DFT results

formula, space group, case, theory, result
Ag3Hg, "Pm-3m, cubic", in the Ti3Hg lattice, revPBE, density of states within about 0.2 eV of the Fermi level 0.249 states/eV per atom; mean Fermi velocity 13.40 10⁵ m/s
titanium nitride, -, (001) plane strained biaxially by -2%, DFT-LDA, "density of states within about 0.2 eV of the Fermi level 0.378 states/eV per atom; mean Fermi velocity 7.612 10⁵ m/s; energy relative to the unstrained cell 20.30 meV/atom; mean in-plane stress, positive in tension -18.03 GPa"